DFT results

Formula, Case, Method, Remark, Highest filled level relative to the polar Pca21 film's (aligned at the anions) [eV], Lowest empty level relative to the polar Pca21 film's (aligned at the anions) [eV]
monoclinic (P21/c) Hf0.5Zr0.5O2 with Sc on 12.5% of the cation sites and compensating vacancies on 3.12% of the O sites, "clamped to the polar phase's (001) plane at -2% biaxial strain, in its own lowest orientation, one quasi-random Hf14Zr14Sc4O62 cell", HSE06 on r2SCAN+rVV10 geometries, not checked against measurements; the polar phase is strongly distorted, -0.16, -0.36